Computed values

formula & symmetry & case & functional & density of states within about 0.4 eV of the Fermi level [states/eV per atom] \\
\hline
1T-NbS2 & P-3m1 & Sb substituting for S, on 1 of 18 sublattice sites & rVV10 & 0.508 \\